Formula & Space group & Case & Functional & Remark & Result \\
\hline
HfZrV$_{2}$C$_{2}$N$_{2}$ & C2/m & - & DFT (PBEsol) & doubtful & net magnetic moment μ 0.0 μB per atom \\
Ni$_{7}$GaAs$_{2}$ & I4/mmm & - & r2SCAN meta-GGA & - & mean atomic volume 12 Å³/atom \\
Ge$_{6}$Si$_{5}$C$_{3}$ & Cm & - & PET-OMAD-S (machine-learned potential) & - & formation enthalpy 0.3 eV atom⁻¹ \\
CdMnO$_{3}$ & I4/mcm & - & WC & not the ground state & net magnetic moment μ 0.6 μB per atom \\
LaNaSeSO$_{8}$ & P3m1 & - & evGW@r²SCAN & - & calculated bandgap energy 8.7 eV \\
InSeBr & P2$_{1}$/m & - & vdW-DF3-opt1 & - & mean atomic volume 28 Å³/atom \\
Sn$_{4}$CGe$_{3}$ & P3m1 & under +5.4% shear between [0001] and [1-100] & HSE06 hybrid DFT & - & calculated bandgap energy 0.0 eV \\
Y$_{6}$CuAuAl$_{4}$ & I4/mmm & - & r²SCAN+rVV10 & - & mean atomic volume 23 Å³/atom \\
AuSi & P6$_{3}$/mmc & - & r²SCAN-L & - & average DOS within approximately ±0.2 eV of the Fermi level 0.387 states/eV per atom; average v$_{F}$ 8.696 10⁵ m/s \\
Au$_{4}$In$_{3}$Sn$_{3}$ & P2/c & - & DFT (PBEsol) & - & mean atomic volume 23 Å³/atom \\
anatase TiO2 & I41/amd & -1% biaxial strain in the (001) plane & PET-OMat-S (machine-learned potential) & - & ΔE vs. the undeformed cell 2.040 meV/atom; avg. in-plane stress (+ = tension) -2.715 GPa \\
NbCo$_{2}$Ir & Fm-3m & same cell size and shape as NbCo$_{2}$Al & DFT-LDA & - & average DOS within approximately ±0.2 eV of the Fermi level 1.947 states/eV per atom; average v$_{F}$ 1.793 10⁵ m/s; spin polarization ratio near the Fermi energy -64.04 %; highest spin moment of any atom 0.727 Bohr magnetons \\
In4NSb3 & P3m1 & - & r²SCAN+SOC & - & mean atomic volume 30 Å³/atom \\
CrAsSe & Pca2$_{1}$ & 90° magnetic spiral & HSE06 hybrid DFT & - & highest spin moment of any atom 3.135 Bohr magnetons \\
HfTaS2Se2 & C2/m & -2.25% biaxial strain in the (100) plane & DFT-LDA & - & average DOS within approximately ±0.2 eV of the Fermi level 0.343 states/eV per atom \\
KAg3CdC6N6 & P312 & +1% biaxial strain in the (0001) plane & MS1 & - & electron effective mass m* 0.62 m0 \\
AsS$_{2}$ & P6$_{3}$/mmc & - & HSE12s & doubtful: it includes the strain energy of another functional's geometry & energy difference ΔE with respect to the C2/m phase 515.4 meV/atom \\
Cd2GeSe4 & I-42m & - & rev-vdW-DF2 & doubtful: it includes the strain energy of another functional's geometry & formation enthalpy -0.4 eV atom⁻¹ \\
ZrW$_{2}$ & P6$_{3}$/mmc & - & DFT (PBEsol) & - & average DOS within approximately ±0.4 eV of the Fermi level 0.584 states/eV per atom; shear modulus (VRH average) 85.76 GPa; Young's modulus E in the Hill approximation 228.3 GPa; elastic stiffness coefficient c$_{11}$ 358.7 GPa; elastic stiffness coefficient c$_{12}$ 162.5 GPa; elastic stiffness coefficient c$_{13}$ 159.0 GPa \\
VSnS$_{3}$Se & P3m1 & - & HSE06+D3(BJ) & - & calculated bandgap energy 0.0 eV \\
LiBSe$_{2}$ & I-42d & - & r2SCAN meta-GGA & - & mean atomic volume 18 Å³/atom \\
Ni$_{7}$PdAl$_{4}$ & Pm & - & r2SCAN meta-GGA & - & calculated bandgap energy 0.0 eV \\
Pb$_{2}$Cd$_{3}$SeTe$_{4}$ & I4mm & - & HSE06 hybrid DFT & doubtful: it includes the strain energy of another functional's geometry & formation enthalpy -0.4 eV atom⁻¹ \\
ScTe & P6$_{3}$/mmc & under biaxial strain of +1.5% in the (10-10) plane, other dimensions fixed & optB88-vdW & - & average DOS within approximately ±0.2 eV of the Fermi level 0.673 states/eV per atom; ΔE vs. the undeformed cell 5.917 meV/atom; avg. in-plane stress (+ = tension) 2.187 GPa \\